Calculated properties

At the r²SCAN+rVV10 level, Br6CeI2 (space group C2/c, No. 15) shows an iodine electric field gradient (Vzz) of 176 ×10²¹ V/m², a quadrupole asymmetry parameter for iodine of 0.00, an I quadrupolar coupling constant CQ (absolute value) of 2930 MHz and a highest I NQR frequency of 879 MHz.
According to DFT (r2SCAN), CsNH2SO3 (cesium sulfamate) (space group Pnma, No. 62) has a N quadrupolar coupling constant CQ (absolute value) of 4.47 MHz, a highest N NQR frequency of 3.68 MHz, a hydrogen electric field gradient (Vzz) of 3.38 ×10²¹ V/m², a quadrupole asymmetry parameter for hydrogen of 0.16, a H quadrupolar coupling constant CQ (absolute value) of 0.234 MHz and a highest H NQR frequency of 0.185 MHz.
At the DFT (r2SCAN) level, PdF4 (palladium tetrafluoride) (space group Fdd2, No. 43) shows an energy above the convex hull of 0.0 meV per atom, an E_coh of 2.89 eV atom⁻¹ and a volumetric mass density of 4.84 g/cc.
According to DFT (r2SCAN), Hf4IrBi2 (space group I4/mcm) has a mean Bader atomic volume of hafnium of 17.0 Å^3, a mean Bader atomic volume of iridium of 23.3 Å^3 and a mean Bader atomic volume of bismuth of 36.0 Å^3.
According to DFT (r2SCAN), FeHfMgSc (space group P4mm, No. 99) has an ωp of 3.13 eV, a root mean square (RMS) electron velocity on the Fermi surface of 4.07 ×10⁵ m/s, a ρ·λ of 22.3 ×10⁻¹⁶ Ω m², a min. plasma freq. of 2.44 eV, a maximum Drude plasma frequency of 3.43 eV and a ρλ along the most favorable axis of 20.3 ×10⁻¹⁶ Ω m².
At the DFT (r2SCAN) level, CuPdZnZr (space group F-43m, No. 216) shows a formation enthalpy of -0.42 eV atom⁻¹.
At the r²SCAN+rVV10 level, C5H8N2O5 (space group P-1, No. 2) shows an energy above the convex hull of 107 meV per atom, an E_coh of 4.74 eV atom⁻¹ and a volumetric mass density of 1.75 g/cc.
According to DFT (r2SCAN), GaSn (space group Pm-3m, No. 221) has a R(450 nm) of 91 %, a R(550 nm) of 91 %, a R(633 nm) of 88 % and a R(650 nm) of 87 %.